With r²SCAN+rVV10, we obtain for the reaction Mo(cht)(CO)2* + H2 → Mo(cht)(CO)(H2)* + CO on amorphous Al2O3 with 7.2 OH per nm², carrying the product of Mo(cht)(CO)3 → Mo(cht)(CO)2* + CO (cell footprint 1.11 nm²) (remark: one patch of a glass that a learned potential made; the slab has a lower form) a d_TS(Mo–H) of the bond formed in the reaction of 2.52 Å, a d_TS(Mo–C) of the bond cleaved in the reaction of 3.14 Å and a lower bound on the imaginary frequency of the transition state of 201 cm-1.